Calculated properties

Q: What does DFT (PBEsol) give for GeMoO4 [C2/m]?
A: The computed E_gap is 0.00 eV.

Task: estimate the r2SCAN+rVV10 result for AgZnInSe3 [C222_1].
Answer: computed E_gap 0.67 eV

Task: estimate the hybrid DFT (HSE06) result for Si2Te [Pmmn].
Answer: computed E_gap 0.00 eV

Task: estimate the hybrid DFT (HSE06) result for DySbTe3 [R3m] (remark: 4f levels left out).
Answer: computed E_gap 1.10 eV

Task: estimate the an optimally tuned hybrid with spin-orbit coupling result for ScGaO3 [Pna2_1].
Answer: computed E_gap 6.21 eV

Q: What does DFT (r2SCAN) give for SrMgIn3 [I-4m2]?
A: The computed E_gap is 0.00 eV.

Q: What does r2SCAN+U+rVV10 give for Ga2Mo3O12 [Pbcn]?
A: The computed E_gap is 4.24 eV.

Q: What does DD-r2SCANH with spin-orbit coupling give for chalcopyrite cadmium tin phosphide [I-42d]?
A: The computed E_gap is 1.20 eV.
In experiments on CdSnP2 (I-42d), the band gap is 1.17 eV (chalcopyrite, direct, lowest interband transition A).

Q: What does DD-r2SCANH with spin-orbit coupling give for In2Sn3S7 [P21/m]?
A: The computed E_gap is 1.07 eV.

Task: estimate the DFT (r2SCAN) result for Nb2Ru3Cd [P-3m1].
Answer: computed E_gap 0.00 eV

Q: What does DFT (r2SCAN) give for Co2Al2Si [P-3m1]?
A: The computed E_gap is 0.00 eV.

Task: estimate the hybrid DFT (HSE06) result for Bi3ScS6 [R-3].
Answer: computed E_gap 2.57 eV